* C15 ZrW₂: RPBE (remark: +1.47 eV and +1.83 eV on other faces) adsorption energy of H less that of Cl by RPBE 1.54 eV